DFT results

## ScVO4 (Cmcm)
PBEsol+U results
remark: doubtful: it includes the strain energy of another functional's geometry
energy difference ΔE with respect to the I41/a phase: 23.10 meV per atom